Computed values

DFT (PBEsol) predicts that ordered ZnSe0.5Te0.5 (11-20) [P3m1] (8.3 Å thick film) has a VBM depth below vacuum of 5.52 eV.
DFT (PBE) gives CdSnTe3 [R3m] a unit-cell parameter a of 4.394 Å and a c of 27.70 Å.
DFT (PBEsol) gives LaY5Nb2O14 [C2/m] (remark: doubtful) an electron band mass of 1.88 m0.
HSE06@PBE predicts that neutral Ga on the In site in In2GaAlO6 [P-6m2] (periodic cell with 30 atoms) has a computed largest E_g near the Fermi energy of 3.390 eV and a computed energy separation between the highest filled and lowest empty states of 3.390 eV.
DFT (PBE) gives neutral interstitial O in hexagonal close-packed zinc (periodic cell with 36 atoms) a DOS near E_F (about ±0.4 eV) of 0.212 states/eV per atom.
DFT-LDA gives a 2D sheet of ordered Zr0.5Ti0.5Se2 [P2/m] (1L nanosheet) a work function φ of 5.52 eV.
DFT (PBE) gives a 2D sheet of WSeTe (remark: doubtful) a VBM depth below vacuum of 5.24 eV.
PET-OMat-S+D3(BJ) (machine-learned potential) predicts that neutral Sb on the Bi site in Y4Bi3Sb [Pm-3m] (32-atom supercell, elemental reference states) has a formation energy of -0.56 eV.
DFT (PBE) gives the (110) surface of B2 ZrRu [Pm-3m] (18.3 Å film) a DOS near E_F (about ±0.2 eV) of 0.523 states/eV per atom.
DFT (r2SCAN) predicts that neutral In on the Sb site (site 3 of 4) in Al2InGa3Sb6 [Cm] (periodic cell with 36 atoms) has an average outward breathing displacement of the defect's nearest neighbours of -0.011 Å and a greatest distance moved by any host atom of 0.072 Å.
Experiment gives Y2O3 (Ia-3) a formation enthalpy of -1900 kJ/mol (298 K). SevenNet-0 (machine-learned potential) predicts that yttria [R-3c] has a formation energy from the elements of -3.54 eV per atom.
DFT (PBE) gives ordered InP0.5As0.5 (11-20) [P3m1] (6.3 Å thick film) a VBM depth below vacuum of 5.25 eV.
DFT (PBE) predicts that a substitutional Cu impurity at the Co site in Li2CoCl4 [Cmmm] (site fraction 1/4) (remark: doubtful) has a substitution energy E_sub of 0.30 eV.
PBE+D3(BJ) gives a sheet of Al2SeS [P3m1] (4 layers) (remark: doubtful) an EA of 4.13 eV.
PBE+D3 gives cotunnite-type calcium hydride (100) [Pnma] (5.9 Å thick film) a VBM depth below vacuum of 5.73 eV.
AM05 gives TiMo3C4 [P-6m2] (remark: doubtful: it includes the strain energy of another functional's geometry) a formation energy from the elements of -0.09 eV per atom.